r²SCAN predicts that tantalum-doped WS₂ with a dopant concentration of 10^16.1 cm⁻³, annealed at 600 °C after growth at 600 °C, an anion share of 1 and a hydrogen partial pressure of 10^−4 bar (remark: hydrogen from H2 or its compound with the anion, whichever gives it the lower chemical potential) has a log10 of the holes per cm³ of 16.04, a log10 of the solubility per cm³ of 20.06 and a supersaturation of -1.20 eV. r²SCAN gives GaSe with Be impurities at 10^17.5 cm⁻³, grown at 600 °C under conditions corresponding to 0 on a scale from anion-poor (0) to anion-rich (1) a log10 of the holes per cm³ of 16.72, a log10 of the solubility per cm³ of 17.08 and a supersaturation of 0.137 eV.